Calculated properties

GaNb4GeC2 [P-6m2] was studied in PBEsol, where its mean density of states in a window of roughly ±0.2 eV centred on EF equals 0.399 states/eV per atom, its Hill shear modulus equals 104.6 GPa, its Hill Young's modulus EH equals 266.6 GPa, its C11 equals 309.1 GPa, its C12 equals 122.1 GPa and its C13 equals 160.3 GPa.
HfZr2C2N [P-3m1] (at the lattice parameters of Zr2NbC2N) was studied in LDA (VWN), where its mean density of states in a window of roughly ±0.2 eV centred on EF equals 0.175 states/eV per atom.
Within MS-PBEl, PbCdCu2Se2Te2 [Fmm2] (pressurized to 2 GPa) is found to have a mean density of states in a window of roughly ±0.2 eV centred on EF of 0.220 states/eV per atom.
Within PBEsol, PtAu [P-6m2] is found to have a mean density of states in a window of roughly ±0.2 eV centred on EF of 1.274 states/eV per atom and an avg. Fermi velocity vF of 3.071 10⁵ m/s.
Within HSE12s, Pt2MnHf [I4/mmm] is found to have a mean density of states in a window of roughly ±0.2 eV centred on EF of 0.287 states/eV per atom, a spin polarisation of the electronic states near the Fermi level of -0.78 % and a max. atomic spin moment ms of 4.574 Bohr magnetons.
Within LDA, Sc6Sn2C [Fm-3m] is found to have a mean density of states in a window of roughly ±0.2 eV centred on EF of 0.954 states/eV per atom.
Within WC, Ti3TaSi4 [Pm] is found to have a mean density of states in a window of roughly ±0.2 eV centred on EF of 0.496 states/eV per atom.
Cu8Ru [I4/mmm] (pressurized to 9 GPa) was studied in HISS, where its mean density of states in a window of roughly ±0.2 eV centred on EF equals 0.270 states/eV per atom.
Within LDA, LiO8 [P-1] is found to have a mean density of states in a window of roughly ±0.2 eV centred on EF of 0.273 states/eV per atom.
GaCo2Sr2Ge [P4mm] (at the lattice parameters of Sr2Ir2GaGe) was studied in optB86b-vdW, where its mean density of states in a window of roughly ±0.2 eV centred on EF equals 0.790 states/eV per atom, its spin polarisation of the electronic states near the Fermi level equals 26.78 % and its max. atomic spin moment ms equals 0.374 Bohr magnetons.
Within r2SCAN, TiHfNS [P-3m1] is found to have a mean density of states in a window of roughly ±0.2 eV centred on EF of 0.390 states/eV per atom.
Zn4Ag [C2/m] was studied in vdW-DF-cx, where its mean density of states in a window of roughly ±0.2 eV centred on EF equals 0.260 states/eV per atom, its direction-averaged Drude plasma frequency equals 8.495 eV and its direction-averaged resistivity scaling figure of merit (ρ0λ) equals 9.329 10⁻¹⁶ Ω m².
In2ScLaN4 [Cmmm] was studied in PBEsol, where its mean density of states in a window of roughly ±0.2 eV centred on EF equals 0.077 states/eV per atom.
Within HSE06, AuTa [P4/nmm] is found to have a mean density of states in a window of roughly ±0.2 eV centred on EF of 0.783 states/eV per atom and an avg. Fermi velocity vF of 3.974 10⁵ m/s.
Sc3ZnO [Pm-3m] was studied in r2SCAN, where its mean density of states in a window of roughly ±0.2 eV centred on EF equals 0.423 states/eV per atom, its direction-averaged Drude plasma frequency equals 3.024 eV and its direction-averaged resistivity scaling figure of merit (ρ0λ) equals 19.75 10⁻¹⁶ Ω m².
TiTa2Mo5 [I4/mmm] was studied in PBEsol (remark: doubtful: the average over energy may be far from the value at the Fermi level itself, and can even change the other way), where its mean density of states in a window of roughly ±0.2 eV centred on EF equals 0.743 states/eV per atom.